r²SCAN-D4//ωB97X-D3(BJ) run on the gas-phase dissociative electron attachment e⁻ + AlMe2(OiPr) → AlMe(OiPr) + CH3⁻ (remark: not checked against measurements) finished: 0 K thermochemical threshold energy = 3.37 eV
r²SCAN-D4//ωB97X-D3(BJ) run on the gas-phase dissociative electron attachment e⁻ + nBu → nPr + CH2⁻, parent molecule: butyl radical (remark: not checked against measurements) finished: 0 K thermochemical threshold energy = 3.42 eV
PBE0-D3(BJ)//ωB97X-D3(BJ) run on the gas-phase ion-pair formation e⁻ + AlMe(NiPr2) → Al(NiPr2)⁺ + CH3⁻ + e⁻ (remark: not checked against measurements) finished: 0 K thermochemical threshold energy = 9.03 eV
CCSD(T)//ωB97X-D3(BJ) run on gas-phase dissociative electron attachment e⁻ + SeH(NEtMe) → Se(NEtMe) + H⁻ (remark: not checked against measurements) finished: 0 K thermochemical threshold energy = 2.04 eV